With r2SCAN+rVV10, we obtain for the cubic MgAu(110)/cubic AgI(110) interface (remark: this method failed a lab check: work of separation) a work per unit area to separate the interface into two free surfaces of 0.84 J/m².